ZrVC2 in #123 by PBE -> density of states at the Fermi level 0.512 states/eV per atom, avg. Fermi velocity vF 3.836 10⁵ m/s
Ni2AgSn in #225, +0.8% biaxial strain in the (111) plane by optB88-vdW -> density of states at the Fermi level 0.580 states/eV per atom, avg. Fermi velocity vF 6.151 10⁵ m/s
PbRu2NbO6 in #123 by rVV10 -> density of states at the Fermi level 0.752 states/eV per atom, spin polarization near the Fermi level -22.22 %, highest spin moment of any atom 0.181 Bohr magnetons
VNiCu in #44, -3% uniaxial strain along [001] by vdW-DF-cx (remark: doubtful: the k-mesh, or the interpolation on it, may be too coarse) -> density of states at the Fermi level 0.667 states/eV per atom
PtAg2Au3 in #99 by PBE -> density of states at the Fermi level 0.344 states/eV per atom
MgFeAu in #38, at 5 GPa by AM05 -> density of states at the Fermi level 0.811 states/eV per atom, spin polarization near the Fermi level -59.82 %, highest spin moment of any atom 2.610 Bohr magnetons
AlB2-type MgB2 in P6/mmm by r2SCAN -> density of states at the Fermi level 0.221 states/eV per atom, avg. Fermi velocity vF 8.737 10⁵ m/s
GaAs in I4mm, at 1.5 GPa by LDA (VWN) -> density of states at the Fermi level 0.468 states/eV per atom, avg. Fermi velocity vF 7.856 10⁵ m/s
MnCo in P4/mmm by WC -> density of states at the Fermi level 1.069 states/eV per atom, avg. Fermi velocity vF 3.594 10⁵ m/s, spin polarization near the Fermi level 31.98 %, highest spin moment of any atom 0.821 Bohr magnetons
FeMoPBi in #156, +1.12% shear strain between [0001] and [1-100] by SCAN -> density of states at the Fermi level 0.671 states/eV per atom, avg. Fermi velocity vF 3.041 10⁵ m/s, spin polarization near the Fermi level -53.59 %, highest spin moment of any atom 1.877 Bohr magnetons
CdIn2SnO4 in #164 by LDA (VWN) (remark: doubtful) -> density of states at the Fermi level 0.277 states/eV per atom
CdGeS2 in #140, +3.6% biaxial strain in the (001) plane by revTPSS -> density of states at the Fermi level 0.361 states/eV per atom
ordered Hf0.5Ti0.5N in #123 by r2SCAN -> density of states at the Fermi level 0.399 states/eV per atom, avg. Fermi velocity vF 7.612 10⁵ m/s, Hill shear modulus 180.6 GPa, aggregate Young's modulus Y (VRH) 446.5 GPa, elastic modulus C11 517.5 GPa, elastic modulus C12 199.9 GPa
TaV2MoCN3 in P3m1, -2.4% biaxial strain in the (0001) plane by PBE -> density of states at the Fermi level 0.289 states/eV per atom, E_strained − E_unstrained 24.77 meV per atom, average in-plane stress (σxx + σyy)/2 (tensile > 0) -17.74 GPa
MoN in #194, +2% biaxial strain in the (0001) plane by revPBE -> density of states at the Fermi level 0.436 states/eV per atom, E_strained − E_unstrained 17.04 meV per atom, average in-plane stress (σxx + σyy)/2 (tensile > 0) 12.34 GPa
Mn4N in #221 by PW91 (remark: doubtful) -> density of states at the Fermi level 1.152 states/eV per atom, spin polarization near the Fermi level 61.41 %, highest spin moment of any atom 3.110 Bohr magnetons [experimental value: ordered moment 0.9 μB (perovskite type, for Mn, Mn(f) site, antiparallel to Mn(e))]
InSe in #194 by LDA -> density of states at the Fermi level 0.296 states/eV per atom, avg. Fermi velocity vF 8.156 10⁵ m/s
GaAlNSb in #25 by TPSS -> density of states at the Fermi level 0.309 states/eV per atom, avg. Fermi velocity vF 7.836 10⁵ m/s
Zr2P2S in #194 by PW91 -> density of states at the Fermi level 0.055 states/eV per atom
InAlSn4C2 in P-6m2 by PBEsol -> density of states at the Fermi level 0.322 states/eV per atom
cubic Ni4N by PBEsol -> density of states at the Fermi level 1.512 states/eV per atom, spin polarization near the Fermi level -43.42 %, Hill shear modulus 72.16 GPa, aggregate Young's modulus Y (VRH) 196.4 GPa, elastic modulus C11 412.8 GPa, elastic modulus C12 147.4 GPa
ordered Zr0.5Ti0.5Si2 in #38, +1% uniaxial strain along [010] by r2SCAN -> density of states at the Fermi level 0.190 states/eV per atom
ZnPbSeTe in #156, on the lattice of ZnHgSeTe by WC -> density of states at the Fermi level 0.051 states/eV per atom
AgIn2N in P4/mmm, on the lattice of AgLi2N by MS2 -> density of states at the Fermi level 0.403 states/eV per atom, avg. Fermi velocity vF 6.232 10⁵ m/s